TiNi2Al9 (P-1) by MEAM (force field) (remark: doubtful: the cell and its end members may not have kept one structure) => energy of mixing from NiAl3 and TiAl3 in the C2/m structure 13.36 meV/atom